DFT results

[PET-OMAD-S+D3(BJ) (machine-learned potential)] In3GaAl2Sb6 [P-4m2]: bulk modulus = 50 GPa
[PET-OMat-S (machine-learned potential)] BaCo2Si2 [I4/mmm, no. 139]: bulk modulus = 75 GPa
[DFT-PBEsol] Y3AgGa2 [P4/mmm, no. 123]: bulk modulus = 73 GPa
[PET-OMAD-S+D3(BJ) (machine-learned potential)] MgGaAlSeS2Te [P1]: bulk modulus = 39 GPa